Simulation summary

At the rVV10 level, a sheet of TiV2Se6 (space group C2/m) (1 layer) shows a workfunction of 5.34 eV.

At the DFT (PBEsol) level, the (100) surface of Zr4NiCu (space group I422) (9.8 Å film) shows a workfunction of 3.23 eV.